Computed values

HSE06 gives the v_{Hf} defect in monoclinic hafnium(IV) oxide (P21/c, no. 14) (net magnetization 1 μB (q = -3), 0 μB (q = -4)) (remark: one charge is never the lowest (negative U)) a ΔQ (-3/-4) of 3.61 amu^½ Å and a largest atomic displacement between the -3 and -4 charge states of 0.26 Å.